Computed values

A Zn atom (bonded to 4 O; 2.88 Å from the defect) at interstitial H (charge -1; as H on metal; nearest metals Zn at 1.7 Å, In at 2.1 Å, Zn at 2.9 Å, In at 2.9 Å and Ga at 3.3 Å) in reduced-density amorphous InGaZnO4 (ρ = 4.75 g cm⁻³) was studied in r2SCAN (remark: not checked against measurements; a learned potential made the glass; usually not the lowest form at this charge; without the cell's charged background, about 0.2 eV higher per unit of positive charge; with the core hole its sign may differ), where its initial-state Zn 1s core-level binding energy shift relative to the Zn average in the defect-free film equals -0.12 eV and its ΔEB(Zn 1s, initial state) with respect to the same site in the defect-free cell equals -0.20 eV.

Within r2SCAN, a Zn atom (bonded to 4 O; 3.33 Å from the defect) at interstitial H (charge -1; as a hydroxyl; nearest metals Zn at 2.6 Å, In at 2.7 Å, In at 2.8 Å, Zn at 2.9 Å and Zn at 2.9 Å) in amorphous In-Zn-O with In:Zn = 1:3 (remark: not checked against measurements; a learned potential made the glass; it may ionize in a larger cell; metals trap two of the electrons, and in HSE06 such forms are almost never as stable as charge +1; without the cell's charged background, about 0.2 eV higher per unit of positive charge; with the core hole its sign may differ) is found to have an initial-state Zn 1s core-level binding energy shift relative to the Zn average in the defect-free film of -0.24 eV and a ΔEB(Zn 1s, initial state) with respect to the same site in the defect-free cell of -0.29 eV.

Within r2SCAN, a Zn atom (bonded to 5 O; to 4 O without the defect; 2.60 Å from the defect) at interstitial H (charge -1; as a hydroxyl; nearest metals Zn at 2.4 Å, Zn at 2.6 Å, Zn at 2.6 Å, Ga at 2.7 Å and In at 2.7 Å) in amorphous In-Ga-Zn-O (In:Ga:Zn = 1:1:4) (remark: not checked against measurements; a learned potential made the glass; the structure isn't a minimum in HSE06; it may ionize in a larger cell; metals trap two of the electrons, and in HSE06 such forms are almost never as stable as charge +1; without the cell's charged background, about 0.2 eV higher per unit of positive charge; with the core hole its sign may differ) is found to have an initial-state Zn 1s core-level binding energy shift relative to the Zn average in the defect-free film of -0.06 eV and a ΔEB(Zn 1s, initial state) with respect to the same site in the defect-free cell of -0.45 eV.